Simulation summary

When a silicon dopant on an arsenic site (Si$_{\mathrm{As}}$) in luzonite-type In$_{0.25}$Ga$_{0.75}$As (12.5% Si doping) is calculated with r²SCAN, the a-axis lattice constant is 5.770 Å, the average distance from the dopant site to its 4 nearest neighbors is 2.436 Å and the change in cell volume per atom is -0.456 %.

We ran GGA-PBEsol on AlInO3 (R3c) and found that its a-axis lattice constant is 5.150 Å, its unit-cell parameter c is 13.34 Å, its theoretical density is 6.172 g/cc, its average nearest-neighbor distance is 1.935 Å and its average distance from In to its 6 nearest neighbors is 2.195 Å.

When an aluminum dopant on a zinc site (Al$_{\mathrm{Zn}}$) in cubic zinc telluride (1 of 16 replaced) is calculated with GGA-PBE, the a-axis lattice constant is 6.192 Å, the average distance from the dopant site to its 4 nearest neighbors is 2.686 Å and the change in cell volume per atom is 1.455 %.

When Zr substituting for Ti in TiTaAl6 (Cmmm) (1 in 4) is calculated with GGA-PBEsol, the a-axis lattice constant is 5.419 Å, the unit-cell parameter b is 8.600 Å, the unit-cell parameter c is 5.420 Å, the average distance from the dopant site to its 12 nearest neighbors is 2.857 Å and the change in cell volume per atom is 1.248 %.